At the r²SCAN level, cubic AlAs [F-43m] (sheared along [110] on (001), cell otherwise free to relax) shows a smallest aluminum–arsenic separation at maximum stress between atoms that were neighbours at zero strain of 2.36 Å and a d_max(Al–As) at peak stress over pairs that are neighbors at zero strain of 2.72 Å.